{"compound": "Al3Sc", "space_group": "#221", "system": "random distribution of scandium vacancies, c = 2.9/100 per lattice site, or 12% relative to Sc sites only", "method": "PBEsol", "typical nearest-neighbour Sc–Sc separation [Å]": 4.03, "typical distance d(Sc–Al) to the closest Al atom [Å]": 2.85, "typical nearest-neighbour Al–Al separation [Å]": 2.86}